tetragonal AuNTi2Zr in P4/mmm
functional: r²SCAN
reflectance at a wavelength of 450 nm: 53 %
reflectance at a wavelength of 550 nm: 50 %
reflectance at a wavelength of 633 nm: 54 %
reflectance at a wavelength of 650 nm: 54 %